Q: What does r2SCAN give for P on S's site in zinc-blende ZnS (F-43m) (net spin 0 μB at charge +1 and 1 μB at charge 0) (remark: the spin is unsure; one charge would lose its carrier to a band; this method missed its lab check)?
A: The (+/0) level relative to the valence band maximum is -0.17 eV and the donor ionization energy (+/0) is 2.88 eV.

Task: estimate the r2SCAN+rVV10 + spin-orbit coupling result for a vanadium-for-tin substitution in an isolated 1T-phase SnS₂ monolayer (remark: such values missed their lab check).
Answer: (2+/+) level relative to the valence band maximum -0.31 eV, (2+/+) level's depth below the conduction band minimum 2.27 eV, absolute (+2/+1) transition level (vacuum level = 0) -7.42 eV, (+/0) level relative to the valence band maximum 0.34 eV, donor ionization energy (+/0) 1.61 eV and absolute (+1/0) transition level (vacuum level = 0) -6.77 eV

Task: estimate the HSE06 + a hydrogenic model with r2SCAN's band mass result for In on Mg's site in MgZn3Se4 (P-43m) (an ordered alloy) (remark: the host's gap may be too narrow; this method missed its lab check).
Answer: (+/0) level relative to the valence band maximum 2.61 eV and donor ionization energy (+/0) 0.03 eV

Q: What does r2SCAN+rVV10 with HSE06 band edges give for a copper-on-molybdenum substitution in 2H-MoSe₂ (remark: less sure for a partly filled d or f shell; a charge may not be stable; this method missed its lab check)?
A: The (+/0) level relative to the valence band maximum is 0.08 eV and the donor ionization energy (+/0) is 1.31 eV.

Task: estimate the DD-r2SCAN result for F on C's site next to Si on C's site in 4H-SiC (P63mc) (in its lowest form at each charge) (remark: not checked against measurements).
Answer: (3+/+) level relative to the valence band maximum 0.61 eV, pressure coefficient of the energy separation from the VBM up to the (+3/+1) level -7 meV/GPa and pressure coefficient of EC − ε(+3/+1) 10 meV/GPa

Q: What does r2SCAN give for a missing silicon atom in ZrSiO₄ (I4₁/amd) (total magnetization (μB): 0 for q = -2, 1 for q = -3, metastable minimum for q = -2) (remark: one charge is never the lowest (negative U); this method missed its lab check)?
A: The (2-/3-) level relative to the valence band maximum is 1.02 eV and the (2-/3-) level's depth below the conduction band minimum is 4.22 eV.

Task: estimate the DD-r2SCAN result for antisite gallium on the arsenic sublattice complexed with a tellurium-on-arsenic substitution in zinc-blende GaAs (ground-state configuration in each charge state) (remark: the spin is unsure).
Answer: (+/0) level relative to the valence band maximum 0.17 eV, pressure coefficient of the energy separation from the VBM up to the (+1/0) level -20 meV/GPa and pressure coefficient of EC − ε(+1/0) 134 meV/GPa

Task: estimate the DD-r2SCAN result for an aluminum-on-scandium substitution complexed with a zirconium-on-scandium substitution in C-type Sc₂O₃ (ground-state configuration in each charge state) (remark: its two charges lie on unlike sites or axes; not checked against measurements).
Answer: (+/0) level relative to the valence band maximum 5.66 eV, pressure coefficient of the energy separation from the VBM up to the (+1/0) level 9 meV/GPa and pressure coefficient of EC − ε(+1/0) -1 meV/GPa